Crystal	Space group	Theory	Hf spin moment [Bohr magnetons]	Co spin moment [Bohr magnetons]
cubic Laves phase HfCo2	-	PBE0	0.35	2.02
B2 HfCo	Pm-3m	LDA	0.00	0.00